Calculations on the WO2 + NH2 dissociation channel of the isolated WO2(NH2) molecule with PBE0-D3(BJ)//ωB97X-D3(BJ) (remark: not checked against measurements) yield a bond dissociation energy at 0 K of 4.65 eV. Calculations on gaseous HfCl(OH) (name: chloro(hydroxo)hafnium) with B2GP-PLYP-D3(BJ)//ωB97X-D3(BJ) (remark: not checked against measurements) yield an anion vertical detachment energy of 0.88 eV. With PBEsol on r2SCAN+rVV10 geometries, we obtain for the 6-cation-layer free-standing (001) slab of C2/m θ-Al2O3 (indices based on a 11.8 × 2.9 × 5.6 Å unit cell, bare surfaces) (remark: not checked against measurements) an energy of the crystal that it was cut from relative to the bulk α (corundum, R-3c) phase of 94.7 meV per cation. With r2SCAN-D4/SMD//B3LYP-D4 with no outer waters, we obtain for the ligand exchange reaction [Al(H2O)6]³⁺ + C2F3O2⁻ → [Al(C2F3O2)(H2O)5]²⁺ + H2O in water (ligand, in any protonation state: trifluoroacetate) (remark: the same calculation in ωB97M-V/SMD missed its lab check; the method's mean absolute error on like measurements is 8.8 log units) a log10 of the binding constant at 25 °C of 6.8. With DFT-r2SCAN, we obtain for cleavage on the (110) plane of scandium trialuminide in Pm-3m, no. 221 (L12 structure) (remark: this method missed its lab check; leaves out plastic flow and lattice trapping) a Griffith mode-I fracture toughness (lowest over the crack front's directions) of 0.79 MPa m^0.5 and a Griffith mode-I fracture toughness (highest over the crack front's directions) of 0.80 MPa m^0.5. With r2SCAN+rVV10, we obtain for tetrakis(tert-butoxo)hafnium adsorbed on a full inhibitor layer of acetic acid (bound by AcOH → C2H3O2* + ½ H2; 7.4 per nm²) on bare W(110) (1.48 nm² cell) a shortest distance from the molecule's H to an inhibitor's H of 2.11 Å, a height of the precursor's Hf above the undisturbed layer's top heavy atom of 4.4 Å and a net Bader charge of the adsorbed molecule of 0.01 e. Calculations on the Si vacancy on the Si-terminated (011) surface of MnP-type IrSi (lowest-energy termination, no surface reconstruction) with r2SCAN + transition-state theory with r2SCAN vibrations (remark: this method missed its lab check on pure metals' adatoms; the perfect crystal would probably distort at 0 K; a lower path may exist; the crystal distorts easily, so it may depend on the cell) yield a log10 of the defect's own diffusion coefficient in cm²/s at 300 °C (along [100]) of -23.6. Calculations on the gas-phase ion-pair formation e⁻ + AsS → As⁺ + S⁻ + e⁻ with B2GP-PLYP-D3(BJ)//ωB97X-D3(BJ) (remark: not checked against measurements; an atom's spin-orbit lowering may be too small) yield a thermochemical threshold energy at 0 K of 11.60 eV.